First-principles data

Task: estimate the r2SCAN result for Sn₃O₄ (tritin tetroxide) (#135).
Answer: net magnetization 0.00 μB/atom

Q: What does r2SCAN give for C₄N₄Te (#19)?
A: The net magnetization is 0.00 μB/atom.